Simulation summary

hybrid DFT (HSE06) predicts that V4CrFe (space group P4/mmm) (+2% biaxial strain in the (001) plane, other dimensions held) has a DOS within ~0.2 eV of E$_F$ of 0.461 states/eV per atom, an energy relative to the unstrained structure of 17.26 meV/atom and an average in-plane normal stress (+ tensile, − compressive) of 10.76 GPa.
DFT (LDA) gives Al$_8$PAs$_7$ (space group #160) (remark: doubtful: it includes the strain energy of another functional's geometry) a formation energy of -0.51 eV per atom.
DFT (r2SCAN) predicts that the scandium gallium aluminum nitride Sc$_3$GaAl$_2$N$_6$ (space group #156) has a calculated electronic band gap of 3.46 eV.
hybrid DFT (HSE06) gives intermetallic NbW (space group #227) (-3% [001] uniaxial strain) a volume of 16.4 A^3/atom.